Calculated properties

[HISS] intermetallic Au3Al [#71]: density of states within about 0.2 eV of the Fermi level = 0.191 states/eV per atom, mean Fermi velocity = 11.69 10⁵ m/s
[r2SCAN-L] ZnPtAl5 [P4/mmm], on the lattice of MgPtAl5: density of states within about 0.2 eV of the Fermi level = 0.376 states/eV per atom
[r2SCAN] strontium copper oxide (Sr2CuO3) [#71], under biaxial strain of +2% in the (010) plane: density of states within about 0.2 eV of the Fermi level = 0.121 states/eV per atom, energy relative to the unstrained cell = 7.006 meV/atom, mean in-plane stress, positive in tension = 3.741 GPa
[WC] intermetallic Pt5Al3 [#65]: density of states within about 0.2 eV of the Fermi level = 0.315 states/eV per atom
[r2SCAN-L] MgAg5 [F-43m]: density of states within about 0.2 eV of the Fermi level = 0.355 states/eV per atom
[OFR2] Sc2Si3Ge [R-3m]: density of states within about 0.2 eV of the Fermi level = 0.776 states/eV per atom
[OFR2] Al5Ga [Cmmm]: density of states within about 0.2 eV of the Fermi level = 0.406 states/eV per atom
[LDA] titanium vanadium silicide (Ti3VSi4) [#47]: density of states within about 0.2 eV of the Fermi level = 0.627 states/eV per atom
[rMS-RPBEl] intermetallic Ta4W5 [#164]: density of states within about 0.2 eV of the Fermi level = 0.619 states/eV per atom
[HSE06] L12-ordered PtFe3, under biaxial strain of -2.4% in the (110) plane: density of states within about 0.2 eV of the Fermi level = 0.314 states/eV per atom, spin polarisation near the Fermi level = -39.98 %, largest spin moment on one atom = 3.350 μB; vs experiment: unstrained PtFe3 (Cu3Au type, Pm-3m): ordered moment = 2.7 μB (for Fe, 4.2 K, atomically ordered)
[r2SCAN+D3(BJ)] TaHf2Se3Te3 [#156], under biaxial strain of -3% in the (0001) plane: density of states within about 0.2 eV of the Fermi level = 0.404 states/eV per atom, energy relative to the unstrained cell = 19.61 meV/atom, mean in-plane stress, positive in tension = -4.080 GPa
[PBEsol] NbPtGe [P21/m]: density of states within about 0.2 eV of the Fermi level = 0.416 states/eV per atom, shear modulus (Hill average) = 74.50 GPa, Young's modulus (Hill average) = 198.2 GPa, Poisson's ratio (Hill average) = 0.330, longitudinal speed of sound in a polycrystal = 4.831 km/s, transverse speed of sound in a polycrystal = 2.433 km/s